Calculated properties

formula  system  method  remark  net growth per cycle (GPC) of Cu at 200 °C [atoms/nm²]  net growth per cycle (GPC) of Cu at 300 °C [atoms/nm²]  net growth per cycle (GPC) of Cu at 400 °C [atoms/nm²]
thermal ALD of Cu on Cu(111) from Cu(P(CH3)3)Cp, then HCOOH  doses: 10 Pa for 2 s then 100 Pa for 10 s, with 5 s purges  a mean-field microkinetic model on optB88-vdW//rev-vdW-DF2 (worse than guessing on published processes)  this model missed its lab check; the precursor already loosens a ligand as it lands; the model has no sink for the precursor's carbon, so any that stays limits growth; self-limited growth  3.3  3.4  4.3